Computed values

When Ru4Ir2MoW (Amm2, No. 38) is calculated with r2SCAN, the lowest ω_opt(Γ) (< 0 if imaginary) is 106.0 1/cm.